Computed values

formula	space group	system	theory	density of states within about 0.4 eV of the Fermi level [states/eV per atom]
TaWS4	P-3m1	Br substituting for S (site 4 of 4), 1 in 24	r2SCAN+D3(BJ)	0.297